DFT results

DFT-PBEsol predicts that ZrTa5C6 [P2/m] (-3% biaxial strain in the (001) plane) has a unit-cell edge length a of 5.316 Å, a b lattice parameter of 3.071 Å, a lattice constant c of 7.924 Å, a theoretical density of 13.71 g/cm^3, a mean nearest-neighbor separation of 2.196 Å and a shortest center-to-vertex distance in the Ta coordination polyhedron of 2.181 Å.
rVV10 gives WTa3Se4Te4 [P3m1, trigonal] (+1.5% uniaxial strain parallel to [0001]) a unit-cell edge length a of 3.569 Å, a lattice constant c of 27.73 Å, a theoretical density of 8.433 g/cm^3, a mean nearest-neighbor separation of 2.707 Å, a shortest center-to-vertex distance in the Ta coordination polyhedron of 2.627 Å and a longest Ta–X distance (X = first-shell neighbor) of 2.831 Å.
DFT-PBEsol gives the Ru-Pt compound RuPt [P-6m2, hexagonal] (at 8 GPa) a unit-cell edge length a of 2.713 Å, a lattice constant c of 4.351 Å, a theoretical density of 17.73 g/cm^3 and a mean nearest-neighbor separation of 2.681 Å.
DFT-PBE predicts that the iron cobalt boride FeCoB2 [Pmc21, orthorhombic] (+0.8% uniaxial strain parallel to [001]) has a unit-cell edge length a of 2.997 Å, a b lattice parameter of 3.941 Å, a lattice constant c of 5.333 Å, a theoretical density of 7.192 g/cm^3, a mean nearest-neighbor separation of 1.957 Å and a shortest center-to-vertex distance in the Co coordination polyhedron of 2.093 Å.